Calculated properties

Crystal  Symmetry  Method  Volume per atom [Å³/atom]
Zr2MoCN  C2  HSE  13.4